DFT results

crystal & symmetry & case & theory & remark & CBM effective mass [m_0] & experiment \\
\hline
Re$_{2}$Nb$_{2}$S$_{7}$Te & Pm & - & optB86b-vdW & - & 1.31 & - \\
zinc blende SiC & - & - & AM05 & - & 0.29 & electron mass = 0.31 m_e (zincblende) \\
CO2 & C2/c & at 1.5 GPa & HSE06+D3(BJ) & - & 0.69 & - \\
Hg$_{2}$Pb$_{2}$SeTe$_{3}$ & P-4m2 & - & MS1 & doubtful & 0.96 & - \\
LuCaNaH$_{6}$ & P-6 & +1.6% (11-20) biaxial strain & optB86b-vdW & - & 1.09 & - \\
Sc$_{2}$MgSiO$_{6}$ & R-3 & - & OFR2 & - & 1.81 & - \\
CuNCO & Cmcm & - & optB86b-vdW+U & - & 0.60 & - \\
C$_{10}$H$_{10}$Br$_{2}$O$_{2}$ & Cc & 2 GPa & HSE06+D3 & doubtful & 2.20 & - \\
K$_{2}$TeI$_{6}$ & I4/m & - & DFT-HSE06 & - & 0.54 & - \\
HgMgTe$_{2}$ & Amm2 & - & optB86b-vdW & - & 0.04 & - \\
InKFr$_{2}$Cl$_{6}$ & Fm-3m & - & DFT-r2SCAN & - & 0.53 & - \\
CdI$_{3}$ & C2 & - & DFT (LDA) & doubtful: it relaxed to a cell whose proportions differ from the given one's by over 8% & 3.86 & - \\
Ti$_{2}$ZrBa$_{3}$O$_{9}$ & Pmm2 & - & DFT (LDA) & - & 0.67 & - \\
BiInCs$_{2}$I$_{6}$ & R3 & +2.25% [1-100]/[0001] shear strain & DFT-HSE06 & doubtful: the cells may differ in a second way, such as a distortion that only some of them made, so their differences needn't come from the stated change & 0.12 & - \\
C8H10N2O6 & P1 & -1.2% uniaxial strain along [100] & rVV10 & doubtful & 5.25 & - \\
Zn$_{4}$S$_{2}$SeTe & P3m1 & [0001] axis strained uniaxially by -2% & DFT-PBEsol & - & 0.14 & - \\